First-principles data

[DD-r²SCANH] S (space group P32): computed largest gap near EF = 3.481 eV, computed highest occupied to lowest unoccupied eigenvalue gap = 3.481 eV; vs lab value: S (Fddd): band gap = 2.6 eV (300 K)
[hybrid DFT (HSE06)] TaAg3SSe3 (space group R3m), neutral Ag vacancy, 32-atom supercell: computed largest gap near EF = 2.511 eV, computed highest occupied to lowest unoccupied eigenvalue gap = 0.000 eV